Simulation summary

PBEsol gives ZrHfO4 in P4/mmm (remark: doubtful) a hole mass (harmonic mean over directions) of 0.711 m_e.

PBE+D3(BJ) predicts that AlB7N8 in P-6m2 has a hole mass (harmonic mean over directions) of 1.335 m_e.

PBE predicts that Zn3Cd3S5Se in P3m1 has a hole mass (harmonic mean over directions) of 0.318 m_e.

LAK predicts that SbB5N6 in Cm has a hole mass (harmonic mean over directions) of 1.219 m_e.

r²SCAN gives W2CdZnO8 in P2 (uniaxially strained by -1.6% along [100]) (remark: doubtful) a hole mass (harmonic mean over directions) of 1.113 m_e.

PBE gives TaScSr2O6 in P4/mmm (shear strain of +3.6% between the [110] and [001] directions) (remark: doubtful) a hole mass (harmonic mean over directions) of 1.498 m_e.

RPBE gives ordered In0.5Al0.5N in Cm (uniaxially strained by -3% along [100]) a hole mass (harmonic mean over directions) of 0.358 m_e, an energy relative to the unstrained cell of 7.938 meV/atom and a uniaxial stress, positive in tension of -6.189 GPa.

WC gives HfSiC2 in P3m1 (+3% biaxial strain parallel to (0001)) (remark: doubtful) a hole mass (harmonic mean over directions) of 1.869 m_e.

WC predicts that ZnHfO3 in R32 (uniaxially strained by +2.25% along [0001]) has a hole mass (harmonic mean over directions) of 1.703 m_e.

mBJ predicts that TiZrHf2S8 in P-42m (external pressure of 7.5 GPa) (remark: doubtful) has a hole mass (harmonic mean over directions) of 0.654 m_e.

PBEsol gives KBiPb2O6 in I-42m (remark: doubtful) a hole mass (harmonic mean over directions) of 2.363 m_e.

PBE+D3(BJ) predicts that Zn4CdMgO6 in Cm (uniaxially strained by -2.4% along [010]) has a hole mass (harmonic mean over directions) of 0.460 m_e.

LAK predicts that NbTaO5 in P2/m has a hole mass (harmonic mean over directions) of 1.743 m_e.

PBE gives TaTiGaO6 in P4_2nm (external pressure of 5 GPa) a hole mass (harmonic mean over directions) of 1.834 m_e.

GFN1-xTB (tight binding) predicts that ordered Mo0.5W0.5Se2 in P-3m1 (uniaxially strained by +1.2% along [11-20]) has a hole mass (harmonic mean over directions) of 0.753 m_e, an energy relative to the unstrained cell of 1.252 meV/atom and a uniaxial stress, positive in tension of 1.700 GPa.

PBEsol gives chalcopyrite MgSiN2 in I-42d (+1% [001] uniaxial strain, lateral dimensions fixed) a hole mass (harmonic mean over directions) of 1.455 m_e, an energy relative to the unstrained cell of 0.640 meV/atom and a uniaxial stress, positive in tension of 1.935 GPa.

PBE predicts that CdTe (external pressure of 1 GPa) has a hole mass (harmonic mean over directions) of 0.148 m_e. As measured, CdTe (zincblende, F-43m) at ambient pressure has a hole mass of 0.66 m_e (77 K).

PBE predicts that Al3Ga3AsP5 in P1 has a hole mass (harmonic mean over directions) of 0.259 m_e.

r²SCAN gives ordered Sc0.5In0.5N in P4/mmm (uniaxially strained by -1% along [110]) (remark: doubtful) a hole mass (harmonic mean over directions) of 0.525 m_e.

PBEsol predicts that Sn2CdMgO6 in R3 (-2% biaxial strain parallel to (0001)) has a hole mass (harmonic mean over directions) of 1.944 m_e, an energy relative to the unstrained cell of 10.79 meV/atom and a mean in-plane stress, positive in tension of -6.985 GPa.

optB86b-vdW gives Sn4S2SeTe in Pm a hole mass (harmonic mean over directions) of 0.557 m_e.

PBEsol gives HfSi5N8 in Pm a hole mass (harmonic mean over directions) of 1.187 m_e.

PBEsol predicts that AuK2As in Cmcm (remark: doubtful) has a hole mass (harmonic mean over directions) of 1.397 m_e.

LDA gives Sn2CuSbCl8 in P4mm a hole mass (harmonic mean over directions) of 0.983 m_e.